Calculated properties

(001) Fe₂PdNi₆ surface (space group C2/m), thickness t = 7.1 Å by DFT-HSE06 -> near-Fermi-level density of states (DOS, window half-width ≈ 0.2 eV) 0.263 states/eV per atom, spin polarization ratio near the Fermi energy -8.99 %, maximum spin magnetic moment on a single atom 3.426 Bohr magnetons
HgCoC₄N₄Se₄ (space group P1), O atom occupying a N lattice site (O_N), 1/8 substitution by DFT-r2SCAN -> calculated max. energy gap near EF 0.457 eV, calculated ε(lowest unoccupied) − ε(highest occupied) 0.310 eV
W₂Ir₅Pt (space group Amm2), Ag atom occupying an Ir lattice site (Ag_Ir) (site 2 of 3), 1/20 substitution by DFT (LDA) -> near-Fermi-level density of states (DOS, window half-width ≈ 0.4 eV) 0.698 states/eV per atom
Cr3Rh4 (space group I4/mmm) by DFT-PBEsol -> formation energy per atom 0.0 eV per atom
IrWO₅ (space group Amm2), N atom occupying an O lattice site (N_O) (next to 2 W), 2.86% N substitution by DFT-r2SCAN -> unit-cell edge length a 3.763 Å, unit-cell parameter b 3.916 Å, lattice constant c 12.37 Å, doped-site bond distance d_avg, averaged over the 2 nearest neighbours 1.821 Å, relative change in mean atomic volume 0.121 %
InGa4P2Sb3 (space group Cm), As substituting for Sb (next to 2 Ga and 2 In), 1 in 9 by DFT (LDA) -> near-Fermi-level density of states (DOS, window half-width ≈ 0.4 eV) 0.041 states/eV per atom
Ca₂YCu₂ (space group P4/mbm), neutral O interstitial (Oᵢ), pure-element reservoirs, 30-atom supercell by r2SCAN+D3(BJ)-ATM -> energy of formation -6.3 eV
Y3Au7Ga4 (space group P-1), Hg substituting for Ga (5-fold site), 1 in 8 by DFT-PBEsol -> ΔE_sub 0.9 eV
AgCd₂GaO₄ (space group Aem2) by SevenNet-0 (machine-learned potential) -> average volume per atom 16 A^3/atom
MgHg₄SeTe₄ (space group Imm2) by DFT-PBEsol -> calculated band gap 0.0 eV
SnAs (space group I4mm) by DFT-r2SCAN -> average volume per atom 25 A^3/atom
Nb₅Ge (space group Cmmm) by DFT-PBEsol -> near-Fermi-level density of states (DOS, window half-width ≈ 0.4 eV) 0.858 states/eV per atom